Computed values

free-standing (111) slab of monoclinic (P21/c) ZrO2 with 6 cation layers, strontium doping in the second cation plane, 1 Sr in place of Zr plus 1 O vacancy per 49 Å², bare surfaces | one-shot HSE06 on r²SCAN+rVV10 orbitals and geometries (remark: the same calculation in r2SCAN+rVV10 missed its lab check; includes a lasting rearrangement of the host) | E_seg (vs. film center, < 0 favorable): -1.301 eV per Sr
freestanding (100)-oriented film of rocksalt MgO (Fm-3m, 7 cation layers thick), 3×3 cell with bare faces: 1 Sr substituted for Mg, 79 Å² cell, dopant layer = outermost cation layer | PBEsol on r²SCAN+rVV10 geometries (remark: the same calculation in r2SCAN+rVV10 missed its lab check) | E_seg (vs. film center, < 0 favorable): -2.424 eV per Sr